{"compound": "Rb₂Hg₂TeO₆", "space_group": "C2/m", "method": "hybrid DFT (HSE06)", "theoretical energy band gap [eV]": 1.94}